Computed values

Task: estimate the B2GP-PLYP-D3(BJ)//ωB97X-D3(BJ) result for gaseous CrO2(OiPr)2 (name: diisopropoxodioxochromium) (remark: not checked against measurements; the double hybrid and the other functionals disagree).
Answer: vertical electron affinity 0.36 eV

Q: What does B2GP-PLYP-D3(BJ)//ωB97X-D3(BJ) give for gaseous NiF(iPr-amd) (name: (N,N'-diisopropylacetamidinato)fluoronickel) (remark: not checked against measurements; the double hybrid and the other functionals disagree; spin-contaminated; an electronic state is unsure)?
A: The vertical electron affinity is -0.07 eV.

Task: estimate the CCSD(T)//ωB97X-D3(BJ) result for gaseous TiCl3(O2CH) (name: trichloro(formato)titanium) (remark: not checked against measurements; a large triples correction).
Answer: vertical electron affinity 2.22 eV, adiabatic electron affinity 2.70 eV and anion vertical detachment energy 3.17 eV